Pt2Pb3 in P-3m1
functional: DFT (LDA)
density of states within about 0.2 eV of the Fermi energy: 0.432 states/eV per atom
polycrystalline shear modulus in the Voigt-Reuss-Hill approximation: 16.28 GPa
modulus of elasticity (Hill average): 46.05 GPa
elastic constant C11: 112.6 GPa
elastic constant C12: 84.23 GPa
elastic constant C13: 80.45 GPa